With r2SCAN-D4//ωB97X-D3(BJ), we obtain for the gas-phase dissociative electron attachment e⁻ + butyrolactone → C4H5O2 (SMILES O=C1[CH]CCO1) + H⁻ (parent molecule: γ-butyrolactone) (remark: not checked against measurements) a 0 K thermochemical threshold energy of 3.08 eV.
With B2GP-PLYP-D3(BJ)//ωB97X-D3(BJ), we obtain for the gas-phase ion-pair formation e⁻ + RuCpEt(CO) → RuCpEt⁻ + CO⁺ + e⁻ (remark: not checked against measurements) a 0 K thermochemical threshold energy of 16.04 eV.